Computed values

Calculations on LaDy3V4O16 (P-4m2) with DFT (r2SCAN) yield a density ρ of 5.48 g/cm3 and an energy relative to competing phases of 15 meV/atom. Calculations on KAlSbH (Pmn2$_{1}$) with r2SCAN+rVV10 yield a density ρ of 3.08 g/cm3 and a cohesive energy of 2.87 eV/atom. With DFT (r2SCAN), we obtain for β-Zn$_{2}$P$_{2}$O$_{7}$ a density ρ of 4.28 g/cm3, an energy relative to competing phases of 10 meV/atom and a cohesive energy of 4.87 eV/atom. Measurements on Zn2P2O7 (α, C2/c) find a density of 4.13 g/cm³ (single crystal, X-ray density, X-ray diffraction). Calculations on AgNiF4 (Cmmm) with DFT (r2SCAN) yield a density ρ of 5.27 g/cm3, an energy relative to competing phases of 42 meV/atom, a cohesive energy of 3.59 eV/atom and a DOS(E$_{F}$) of 0.29 per eV per atom. Calculations on La$_{3}$Tl$_{5}$ (Cmcm) with DFT (PBE) yield a density ρ of 9.72 g/cm3, an energy relative to competing phases of -38 meV/atom, a cohesive energy of 3.26 eV/atom and a DOS(E$_{F}$) of 0.74 per eV per atom. With DFT (r2SCAN), we obtain for MgCd3Cl8 (R-3m) a density ρ of 3.50 g/cm3, an energy relative to competing phases of 6 meV/atom and a cohesive energy of 2.84 eV/atom. With DFT (r2SCAN), we obtain for Pt$_{3}$Ga$_{2}$Al$_{4}$ (P$\bar{3}$m1) a density ρ of 8.92 g/cm3, an energy relative to competing phases of 11 meV/atom, a cohesive energy of 4.98 eV/atom and a DOS(E$_{F}$) of 0.36 per eV per atom. With r2SCAN+U, we obtain for BeCrO$_{4}$ (I$\bar{4}$) a density ρ of 2.34 g/cm3 and an energy relative to competing phases of 20 meV/atom. With r2SCAN+rVV10, we obtain for K$_{2}$Pd$_{7}$Sb$_{2}$ (P321) a density ρ of 6.19 g/cm3, an energy relative to competing phases of 81 meV/atom, a cohesive energy of 3.79 eV/atom and a DOS(E$_{F}$) of 0.46 per eV per atom. With DFT (r2SCAN), we obtain for Ba$_{2}$PdAu (Fm$\bar{3}$m) a density ρ of 7.93 g/cm3, an energy relative to competing phases of 40 meV/atom, a cohesive energy of 3.55 eV/atom and a DOS(E$_{F}$) of 0.48 per eV per atom. With DFT (r2SCAN), we obtain for Nb$_{2}$CBi$_{2}$ (P$\bar{3}$m1) a density ρ of 9.63 g/cm3, an energy relative to competing phases of 34 meV/atom, a cohesive energy of 5.33 eV/atom and a DOS(E$_{F}$) of 0.45 per eV per atom. Calculations on NaCl-type ThP with DFT (PBE) yield a density ρ of 8.70 g/cm3, an energy relative to competing phases of -287 meV/atom, a cohesive energy of 6.46 eV/atom and a DOS(E$_{F}$) of 0.64 per eV per atom. In the lab, it shows a density of 8.81 g/cm³ (cubic) and a cohesive energy of 1270 kJ/mol (heats of formation).